{"compound": "monoclinic HfO2", "space_group": "P21/c", "system": "interstitial Ir, charge +2, spin 1/2, about Ci symmetry", "method": "HSE06", "combined contribution of all hafnium atoms to the net spin magnetisation [electrons]": 0.00, "combined contribution of all iridium atoms to the net spin magnetisation [electrons]": 0.78, "combined contribution of all oxygen atoms to the net spin magnetisation [electrons]": 0.22}